TASK on r2SCAN geometries gives W-substituted In2O3 (Ia-3, 6.25% of the In sublattice, dopant concentration 1.9×10²¹ cm⁻³) (ordered neutral dopants, site CN = 6 (O neighbors), undoped-host lattice (r2SCAN), site sym. 2, w/o SOC) (remark: not checked against measurements; another form is close in energy, and other methods may prefer it) an unfolded spectral weight at the Fermi wave vector kF of 75 %, a W contribution to the band at the Fermi level of 14 % and a Fermi-surface band character from the original atom on the dopant site, before substitution of 3.3 %. r2SCAN meta-GGA gives Si (Fd-3m) with In on 3.12% of the Si sites (1.5×10²¹ cm⁻³) (periodic array of neutral dopants, at the undoped r2SCAN lattice, no spin-orbit coupling) (remark: not checked against measurements) an unfolded spectral weight at the Fermi wave vector kF of 63 %, an In contribution to the band at the Fermi level of 14 % and a Fermi-surface band character from the original atom on the dopant site, before substitution of 3.1 %. TASK on r2SCAN geometries predicts that 3C-SiC (F-43m) containing 1.5×10²¹ cm⁻³ of substitutional Bi_C (3.12% of the C sublattice) (neutral dopants in a periodic supercell, undoped r2SCAN lattice parameters, without SOC) (remark: not checked against measurements) has an unfolded spectral weight at the Fermi wave vector kF of 66 %, a Bi contribution to the band at the Fermi level of 6.0 % and a Fermi-surface band character from the original atom on the dopant site, before substitution of 0.9 %.